DFT results

Formula	System	Theory	Remark	Electric quadrupole coupling constant C_Q of the O-17 nucleus [MHz]
amorphous InGaZnO4 of low density (4.75 g/cm³)	O atom (bonded to 2 In and 1 Zn at 1.99 to 2.08 Å), defect-free, quenched sample 7	LAK on r2SCAN geometries	such values missed their lab check; a learned potential made the glass	4.35